Calculated properties

With rev-vdW-DF2 with HSE06 band edges, we obtain for interstitial O in stibnite Sb<sub>2</sub>S<sub>3</sub> in No. 62 (with the pure elements as reservoirs) (remark: a lower state may be missing; not checked against measurements) a defect formation energy at mid-gap of -1.17 eV and a favored charge state for the Fermi level at the gap center of -2 e.
With rev-vdW-DF2 with HSE06 band edges, we obtain for interstitial Ru in cubic CdTe (with the pure elements as reservoirs) (remark: a lower state may be missing; not checked against measurements) a defect formation energy at mid-gap of 3.58 eV and a favored charge state for the Fermi level at the gap center of 1 e.
Calculations on Ru on In's site in InAl3As4 in P-43m (an ordered alloy, with the pure elements as reservoirs) with HSE06 (remark: a hybrid suits this metal reservoir poorly; not checked against measurements) yield a defect formation energy at mid-gap of 2.10 eV, a favored charge state for the Fermi level at the gap center of 0.00 e, a defect formation energy of the +1 charge state for E<sub>F</sub> at the valence band edge of 1.30 eV, a defect formation energy of the 0 charge state for E<sub>F</sub> at the valence band edge of 2.10 eV, a defect formation energy of the -1 charge state for E<sub>F</sub> at the valence band edge of 3.52 eV and a defect formation energy of the -2 charge state for E<sub>F</sub> at the valence band edge of 5.33 eV.
Calculations on Sn incorporated on the Ga sublattice in ordered Ga<sub>0.75</sub>Al<sub>0.25</sub>P in No. 215 (an ordered alloy, with the pure elements as reservoirs) with rev-vdW-DF2 with HSE06 band edges (remark: not checked against measurements) yield a defect formation energy at mid-gap of 1.24 eV and a favored charge state for the Fermi level at the gap center of 1 e.
Calculations on Cd incorporated on the Mg sublattice in ordered Mg<sub>0.125</sub>Zn<sub>0.875</sub>Se in No. 216 (an ordered alloy, with the pure elements as reservoirs) with HSE06 (remark: not checked against measurements) yield a defect formation energy at mid-gap of 1.40 eV, a favored charge state for the Fermi level at the gap center of 0.00 e and a defect formation energy of the 0 charge state for E<sub>F</sub> at the valence band edge of 1.40 eV.
Calculations on interstitial Mn in InAl3P4 in P-43m (an ordered alloy, with the pure elements as reservoirs) with rev-vdW-DF2 with HSE06 band edges (remark: a lower state may be missing; not checked against measurements) yield a defect formation energy at mid-gap of 1.79 eV and a favored charge state for the Fermi level at the gap center of 2 e.
Calculations on Sc incorporated on the Cd sublattice in wurtzite CdSe in No. 186 (with the pure elements as reservoirs) with rev-vdW-DF2 with HSE06 band edges (remark: not checked against measurements) yield a defect formation energy at mid-gap of -2.50 eV and a favored charge state for the Fermi level at the gap center of 1 e.
With r2SCAN with HSE06 band edges, we obtain for Rh incorporated on the Zr sublattice in ordered Hf<sub>0.5</sub>Zr<sub>0.5</sub>O<sub>2</sub> in No. 2 (an ordered alloy, in the growth that favours it most, with chemical potentials relative to the elements of -0.32 eV for Rh and -8.68 eV for Zr) (remark: not checked against measurements) a defect formation energy at mid-gap of 1.06 eV.
With rev-vdW-DF2 with HSE06 band edges, we obtain for Gd incorporated on the Al sublattice in Al<sub>7</sub>BN<sub>8</sub> in No. 8 (an ordered alloy, on the 4b site with 4 N neighbours at a mean 1.90 Å, with the pure elements as reservoirs) (remark: not converged with the cell's size; the guest's 4f shell is frozen; not checked against measurements) a defect formation energy at mid-gap of 2.03 eV and a favored charge state for the Fermi level at the gap center of 0.00 e.
Calculations on H incorporated on the Se sublattice in ordered Mg<sub>0.25</sub>Zn<sub>0.75</sub>Se in No. 215 (an ordered alloy, with the pure elements as reservoirs) with rev-vdW-DF2 with HSE06 band edges (remark: not checked against measurements) yield a defect formation energy at mid-gap of 2.57 eV and a favored charge state for the Fermi level at the gap center of 1 e.
Calculations on interstitial Co in ordered AlSb<sub>0.125</sub>As<sub>0.875</sub> in No. 216 (an ordered alloy, with the pure elements as reservoirs) with rev-vdW-DF2 with HSE06 band edges (remark: a lower state may be missing; not checked against measurements) yield a defect formation energy at mid-gap of 1.78 eV and a favored charge state for the Fermi level at the gap center of 1 e.
With HSE06, we obtain for interstitial B in ordered Mg<sub>0.5</sub>Zn<sub>0.5</sub>O in No. 26 (an ordered alloy, with the pure elements as reservoirs) (remark: a lower state may be missing; not checked against measurements) a defect formation energy at mid-gap of -0.23 eV, a favored charge state for the Fermi level at the gap center of 3 e, a defect formation energy of the +3 charge state for E<sub>F</sub> at the valence band edge of -6.03 eV and a defect formation energy of the +1 charge state for E<sub>F</sub> at the valence band edge of -0.44 eV.
Calculations on Co on Ge's site in Ge4Se3S in P-1 (an ordered alloy, on the 2i site with 1 S + 2 Se neighbours at a mean 2.53 Å, with the pure elements as reservoirs) with HSE06 (remark: a hybrid suits this metal reservoir poorly; not checked against measurements) yield a defect formation energy at mid-gap of -0.41 eV, a favored charge state for the Fermi level at the gap center of 0.00 e, a defect formation energy of the 0 charge state for E<sub>F</sub> at the valence band edge of -0.41 eV and a defect formation energy of the -1 charge state for E<sub>F</sub> at the valence band edge of 0.55 eV.
With r2SCAN+rVV10 with HSE06 band edges, we obtain for interstitial W in ordered Mg<sub>0.75</sub>Cd<sub>0.25</sub>Te in No. 215 (an ordered alloy, with the pure elements as reservoirs) (remark: a lower state may be missing; not checked against measurements) a defect formation energy at mid-gap of 5.58 eV and a favored charge state for the Fermi level at the gap center of 2 e.
Calculations on F incorporated on the Se sublattice in orthorhombic Sb<sub>2</sub>Se<sub>3</sub> in No. 62 (on the 4c site with 3 Sb neighbours at a mean 2.87 Å, with the pure elements as reservoirs) with rev-vdW-DF2 with HSE06 band edges (remark: not checked against measurements) yield a defect formation energy at mid-gap of -2.26 eV and a favored charge state for the Fermi level at the gap center of 1 e.
With HSE06, we obtain for Ag incorporated on the Hf sublattice in tetragonal HfO<sub>2</sub> (with the pure elements as reservoirs) (remark: a hybrid suits this metal reservoir poorly; not checked against measurements) a defect formation energy at mid-gap of 9.81 eV, a favored charge state for the Fermi level at the gap center of -3 e, a defect formation energy of the +1 charge state for E<sub>F</sub> at the valence band edge of 11.73 eV, a defect formation energy of the -2 charge state for E<sub>F</sub> at the valence band edge of 16.96 eV, a defect formation energy of the -3 charge state for E<sub>F</sub> at the valence band edge of 19.31 eV and a defect formation energy of the -4 charge state for E<sub>F</sub> at the valence band edge of 25.14 eV.